Computed values

r²SCAN run on Nb3Pt2N (space group P4_132, cubic) finished: D(E_F) with spin-orbit interaction = 0.66 per eV per atom, spin-orbit-corrected cohesive energy E_coh = 6.59 eV per atom
r²SCAN run on Cu7Ag2Au2 (space group P-1) finished: D(E_F) with spin-orbit interaction = 0.28 per eV per atom